{"formula": "gaseous CoCp(NCMe)", "case": "name: (acetonitrile)(cyclopentadienyl)cobalt", "xc": "ωB97M-V//ωB97X-D3(BJ)", "remark": "a ground state's spin is unsure", "ΔE_relax (cation, neutral geometry → rearranged cation geometry) [eV]": -1.24}
{"formula": "F-adsorbed Au(100) (θ = 17.8 F/nm², initially adsorbate-free surface)", "case": "reaction 1/2 F2(g) → F(surface), 1.34 nm² surface cell", "xc": "rev-vdW-DF2//r2SCAN+rVV10", "remark": "r2SCAN+rVV10 missed its lab check; a rebuilt layer, which a real surface needn't reach", "avg. reaction energy, zero to current coverage [eV]": -1.63, "mean ΔE_rxn from 11.9 nm⁻² up to this coverage [eV]": -1.50}
{"formula": "m-hafnium oxide", "case": "Lu_Hf-Zr_Hf associate, charge +1, spin 1, about C1 symmetry, nucleus: O with 2 Hf at 2.11 to 2.27 Å and 1 Lu at 2.25 Å, with the most spin", "xc": "r2SCAN on HSE06 geometries", "remark": "in a test radical the isotropic part was over 25% off the all-electron value", "isotropic ¹⁷O hyperfine constant A_iso [MHz]": -39.6, "uniaxial hyperfine constant b of the oxygen-17 nucleus (A∥ = a + 2b) [MHz]": -47.6}
{"formula": "reaction Ni(CH3CH(CH2)CH3)(tmeda)Cl* → Ni(tmeda)Cl* + CH3CH(CH2)CH3* on Al-terminated NiAl(100)", "case": "tmeda: tetramethylethylenediamine", "xc": "harmonic transition-state theory on RPBE//rev-vdW-DF2", "remark": "no saddle, as the path falls straight to the products; further bonds break past the saddle", "200 °C forward rate constant, log10(k/s⁻¹)": 10.1, "300 °C forward rate constant, log10(k/s⁻¹)": 10.5, "400 °C forward rate constant, log10(k/s⁻¹)": 10.7, "log10 of the backward rate constant in site⁻¹ s⁻¹ at 300 °C and unit coverages": -17.7}
{"formula": "gaseous ReOF5", "case": "name: pentafluorooxorhenium", "xc": "CCSD(T)//ωB97X-D3(BJ)", "remark": "not checked against measurements; a large triples correction", "vertical detachment energy (VDE) of the anion [eV]": 4.93}
{"formula": "CO adsorbed on Si-terminated TaSi2(10-12) precovered with 5.9 O per nm²", "case": "1.53 nm² cell", "xc": "rev-vdW-DF2", "remark": "the surface itself rearranges", "minimum bond length from adsorbed-species carbon to surface tantalum [angstrom]": 2.10, "intramolecular C–O bond length of the adsorbed species [angstrom]": 1.16}
{"formula": "bilayer of a-HfO2 on top of a-In3GaZn2O8", "case": "O atom (bonded to 1 H at 1.05 Å, 1 Ga at 1.87 Å and 1 In at 2.14 Å; bonded to the added H; 5.9 Å into the amorphous In3GaZn2O8 from the interface) at interstitial H (charge +1; 6.2 Å into the amorphous In3GaZn2O8 from the interface) in a stack", "xc": "PBEsol ΔSCF on HSE06 geometries", "remark": "atoms' shifts narrowly missed their lab check; one small model of the interface", "O 1s core-level shift with respect to the mean binding energy in the interior of a-In3GaZn2O8 without the defect [eV]": 1.19, "O 1s initial-state shift with respect to the average binding energy in the interior of the amorphous In3GaZn2O8 without the defect [eV]": 0.69, "core-hole screening part of the oxygen 1s XPS peak shift from the mean position inside the defect-free amorphous In3GaZn2O8 layer [eV]": 0.50}
{"formula": "gaseous AlCl2(NSi2H6)", "case": "name: dichloro(disilylamido)aluminium", "xc": "binary-encounter-Bethe (BEB) theory on G0W0 levels//ωB97X-D3(BJ)", "remark": "not checked against measurements", "electron-impact TICS at 12 eV [Å²]": 0.177, "electron-impact TICS at 15 eV [Å²]": 2.55, "electron-impact TICS at 20 eV [Å²]": 7.64, "electron-impact TICS at 30 eV [Å²]": 14.3, "electron-impact TICS at 50 eV [Å²]": 19.1, "electron-impact TICS at 70 eV [Å²]": 19.6}